DFT-r2SCAN run on interstitial hydrogen in amorphous InGaZnO₄, defect charge 0, Zn–H bond of 1.78 Å, H to nearest O 2.42 Å (remark: a learned potential made the glass) finished: Bader net charge on hydrogen = -0.06 e
ωB97X-D3(BJ) run on gaseous c-C4F8O, name: octafluorotetrahydrofuran finished: ZPE correction = 1.468 eV